Computed values

r2SCAN+rVV10 gives W(NtBu)2(NMe2)2 adsorbed on Si(100)-(2×1), with one OH and one H on each dimer, and every OH on the same side of the row (not dissociated, surface concentration 0.42E14 cm-2) an E_def(surface) of 0.28 eV, an energy cost of distorting the adsorbate from its free geometry to its adsorbed geometry of 0.15 eV, an interaction energy between the deformed adsorbate and the deformed surface of -1.37 eV and an E_ads,nl (nonlocal dispersion part of the adsorption energy) of -0.60 eV. scalar-relativistic r2SCAN predicts that the Al–Ag pair (neutral atoms, isolated) (most stable electronic state found) has a HOMO energy at 0.5 Å of -6.18 eV, a HOMO energy at 0.6 Å of -6.55 eV, a HOMO energy at 0.7 Å of -5.65 eV, a HOMO energy at 0.8 Å of -4.84 eV, a HOMO energy at 0.9 Å of -5.11 eV and a HOMO energy at 1 Å of -4.60 eV. B3LYP-D4/C-PCM gives the aqueous cleavage of the Si-O bond of Si(OH)3-OSO2OH (a cluster model of SiO2 in sulfuric acid) by H3PO4 (3 further explicit waters, etchant at 1 mol/L, associative path) (remark: this method missed its lab check) a Gibbs free energy increase at 25 °C between the two points that define the ωB97M-V barrier of 49.4 kJ mol⁻¹. transition-state theory with Eckart tunneling on ωB97M-V//ωB97X-D3(BJ) predicts that Si(OCH3)4 + BH3 → SiH(OCH3)3 + BH2OCH3 (gas-phase ligand exchange) (remark: not checked against measurements; overstated, as the saddle lies below the reactants) has a log10 P_rxn (per collision, T = 100 °C, high-pressure limit) of -6.9, a log10 P_rxn (per collision, T = 200 °C, high-pressure limit) of -6.4, a log10 P_rxn (per collision, T = 300 °C, high-pressure limit) of -6.1 and a log10 P_rxn (per collision, T = 400 °C, high-pressure limit) of -5.9. r2SCAN+rVV10 predicts that a short-circuited Pt(001)/BaTiO3(001)/Pt(001) capacitor with a tetragonal P4mm film (16 cation planes thick, ending in TiO2 below and BaO above, fcc Pt strained to fit the film, abrupt single-domain model, polarized toward the top interface) (remark: the same calculation in HSE06 missed its lab check) has an n-type Schottky barrier with polarisation pointing away from the interface of 0.46 eV, an n-type Schottky barrier with polarisation pointing towards the interface of 1.07 eV, a hole Schottky barrier height with polarization pointing away from the interface of 1.77 eV and a hole barrier Φ_h at the interface with positive bound polarization charge of 1.17 eV. transition-state theory on RPBE with PBEsol's prefactor gives the isolated Ir adatom on Rh(111) at an A step (square microfacet) (remark: the same calculation in r2SCAN+rVV10 missed its lab check on barriers; the adatom is metastable, as it's lower once it enters or rearranges the surface) a hopping rate per path along the step edge, at its foot, at 25 °C of 0.016 s⁻¹, a hopping rate per path along the step edge, at its foot, at 100 °C of 12 s⁻¹, a hopping rate per path along the step edge, at its foot, at 250 °C of 24000 s⁻¹ and a hopping rate per path along the step edge, at its foot, at 400 °C of 1.6e+06 s⁻¹. HSE06 on r2SCAN geometries gives a Ga atom (bonded to 5 O; 3.82 Å from the defect) at an O vacancy holding one H (charge +1; as H on metal; the missing O was bonded to 3 In and 1 Zn; nearest metals Zn at 2.0 Å, In at 2.2 Å, In at 2.5 Å, In at 2.5 Å and In at 3.6 Å) in amorphous In-Ga-Zn-O (In:Ga:Zn = 3:1:2) (remark: such values missed their lab check; a learned potential made the glass) a gallium-71 quadrupolar coupling C_Q of -14.2 MHz. RPBE+D4 predicts that Si substituting for Sc at the coincidence interface of Al3Sc(111) with two sheets of graphene (one solute atom per 0.87 nm², matched at 3:16 surface cells, rotated by 30°, graphene strained by 1.8% and 1.8%) (remark: the same calculation in r2SCAN missed its lab check; an idealized interface, with no sites tried inside the graphene) has a Rice-Wang ΔW_sep per solute, solute retained on the cleaved Al3Sc surface (< 0 embrittling) of -0.25 eV. HSE06 predicts that Mn_W point defect in suspended monolayer 2H-WSe2 (remark: such values missed their lab check) has a transition level ε(-/2-) measured from the VBM of 2.27 eV, a transition level ε(-/2-) measured down from the CBM of -0.20 eV and an absolute (-1/-2) transition level (vacuum level = 0) of -3.20 eV. a collision-limit estimate on ωB97M-V//PBE0-D3(BJ) with Lindemann falloff predicts that the gas-phase reaction Al(C2H5)3 → Al(C2H5)2(CH2) + CH3 (remark: not checked against measurements) has a log10 of the upper-bound rate coefficient in s⁻¹ (300 °C, 100 Pa N2 buffer gas) of -12.2. rev-vdW-DF2 predicts that H transfer from adsorbed H2O2 to adsorbed acac, giving Hacac* + OOH*, on Ir(111) (Hacac: acetylacetone (enol), acac: acetylacetonate) (remark: this method missed its lab check; a lower minimum lies just before the saddle; the top lies below the separated reactants or products) has an activation energy relative to the separately adsorbed reactants of -0.11 eV. TASK gives V_O defect in the interface region of a-Al2O3 on a-In3GaZn2O8 (at a depth of 3.9 Å in amorphous In3GaZn2O8 from interface 1, with 1 Ga, 2 In and 1 Zn nearest neighbors) (remark: one site in one model; one charge is only metastable; the glass itself may hold the carrier; the defect moves or rebonds away from this site; not converged with the cell's size; a lower structure may be missing; the same calculation in HSE06 missed its lab check) a +2/0 CTL referenced to the VBM of amorphous In3GaZn2O8 of 2.37 eV.